crystal & space group & functional & bulk modulus B$_0$ [GPa] \\
\hline
CoO(OH) & R3m & r²SCAN+U & 151 \\
AlGd$_2$Si$_2$ & Immm & r2SCAN & 88 \\
NaLiTeO4 & P2/m & r²SCAN+rVV10 & 60 \\
BeScSi$_2$Ti & P4/mbm & r2SCAN & 121 \\
GdNaSe$_2$ & R$\bar{3}$m & r2SCAN & 41 \\
CsLa$_2$NaO$_4$ & P2$_1$/m & r²SCAN+rVV10 & 68 \\
AuCuTb$_2$Zn$_2$ & Pmc2$_1$ & PBE & 80 \\
Ti3BC & R-3m & r2SCAN & 151 \\
Nb$_3$S$_6$Ti & P6$_3$22 & PBE & 91 \\
B$_2$Ir$_2$Sc & Fddd & r2SCAN & 211 \\
TaV2PN & Cmcm & r2SCAN & 252 \\
B$_{12}$Fe$_4$Y & Immm & r2SCAN & 111 \\